Computed values

- CdHg2S3(010) (Cc), 12.4 Å film: DFT-HSE06 calculated minimum direct band gap 1.529 eV
- Rb2PdBr4Cl2(101) (I4/mmm), 5.9 Å film: sX-LDA calculated minimum direct band gap 1.745 eV
- lanthanum oxide(0001) (R-3c), 5.1 Å film: PBEsol+D3(BJ) (remark: doubtful: the pseudopotential, basis or grid may have caused an error) calculated minimum direct band gap 3.064 eV [observed: La2O3 (C-form, Ia-3): optical gap 5.6 eV (film, onset of strong absorption, UV absorption edge)]
- ordered CuTe0.5Se1.5 (Cc): DFT-HSE06 calculated minimum direct band gap 1.745 eV